Computed values

wurtzite AlN with In on 8.33% of the cation sites and Gd on 8.33% of the cation sites, stress-free, one quasi-random Al40In4Gd4N48 cell | r2SCAN+rVV10 | mean Born effective charge of Al (perpendicular to c): 2.58 e | mean Born effective charge of Al (along c): 2.70 e | mean Born effective charge of In (perpendicular to c): 2.69 e | mean Born effective charge of In (along c): 2.92 e | mean Born effective charge of Gd (perpendicular to c): 3.16 e | mean Born effective charge of Gd (along c): 3.36 e